First-principles data

- aqueous cleavage of the Si-Si bond of SiH3-SiH3 (a cluster model of silicon) by HO2⁻ (keeping its O-O bond), 3 added explicit waters, c(etchant) = 1 mol/L, along the associative path: ωB97M-V/SMD//B3LYP-D4 (remark: this method missed its lab check; the change with temperature is unreliable) Gibbs energy barrier at 80 °C (largest rise from the reactants or any minimum reached first) 67.8 kJ/mol, log10 of the Eyring rate per bond in s⁻¹ (80 °C, 1 mol/L of etchant) 2.8
- fluorine-doped silicate glass (SiOF) with 7 at% F (Si36F8O68 supercell), reaction Si-O + NH3 → Si-NH2 + H-O of one molecule with one Si-O bond, attack at the Si of one SiO4 unit, 1.62 Å bond taken as typical, leaving O shared by 2 Si with a bridging angle of 150°: rev-vdW-DF2 on r2SCAN+rVV10 geometries (remark: the same calculation in r2SCAN+rVV10 missed its lab check on reaction energies; the glass is a bond-switching model) reaction energy (from the free gas and the empty glass, negative if favourable) 0.72 eV
- an extra H atom in amorphous Ta4N5, in one cell, at the highest saddle of the easiest endless path, with nearby atoms N 1.35, Ta 1.91, Ta 2.03 Å away, without zero-point energy: PBEsol on rescaled r2SCAN geometries (remark: not checked against measurements; for H in metallic glasses such barriers are mostly above the measured ones; a learned potential made the glass) activation energy of permeation (per atom, from H2 gas) 1.07 eV, activation energy of diffusion 1.67 eV
- amorphous Ga-Zn oxide (Ga:Zn = 1:1), O atom (bonded to 1 Ga and 2 Zn; 2.59 Å from the defect) at interstitial H (charge -1; as a hydroxyl; nearest metals Ga at 2.3 Å, Zn at 2.5 Å, Zn at 2.8 Å, Zn at 2.9 Å and Zn at 3.0 Å): DFT-r2SCAN (remark: not checked against measurements; a learned potential made the glass; metals trap two of the electrons, and in HSE06 such forms are almost never as stable as charge +1; includes a lasting rearrangement of the glass; without the cell's charged background, about 0.2 eV higher per unit of positive charge; with the core hole its sign may differ) initial-state O 1s binding-energy shift (relative to its element's mean in the defect-free film) -0.09 eV, initial-state O 1s binding-energy shift (relative to the same atom without the defect) 0.33 eV